{"compound": "lead titanium oxide (PbTi3O7)", "space_group": "P21/m", "method": "r²SCAN", "calculated Eg (direct) [eV]": 2.676}
{"compound": "Sb2Se2Te", "space_group": "R3m", "method": "rVV10", "calculated Eg (direct) [eV]": 0.283}